DFT results

Q: What does DFT (PBE) give for hexagonal TiZr2 in P63/mmc, #194?
A: The near-Fermi-level density of states (DOS, window half-width ≈ 0.4 eV) is 1.798 states/eV per atom, the DOS spin polarization near EF is -3.98 % and the largest local spin magnetic moment μ_spin is 0.719 μB.

Q: What does DFT-LDA give for orthorhombic CoFePt2Ni4 in Pmmm, #47?
A: The net magnetization is 0.95 μB/atom.

Task: estimate the DFT (PBE) result for MnCo4Ni3 in P-4m2 (+2% uniaxial strain along [001]).
Answer: ⟨ε⊥⟩ -0.694 %

Task: estimate the DFT (PBE) result for AlN (ε_biax = -1% in the (10-10) plane).
Answer: c 4.966 Å, crystal density 3.246 g/cm3, mean nearest-neighbour distance 1.892 Å, minimum distance from Al to its nearest neighbors 1.892 Å, distance from Al to its farthest first-shell neighbor 1.903 Å and relative change in the (10-10) interplanar spacing 0.614 %
In the lab, unstrained AlN (2H, P63mc) shows a density of 3.26 g/cm³. In the lab, unstrained AlN (cph, P63mc) shows a = 3.11, c = 4.965 Å.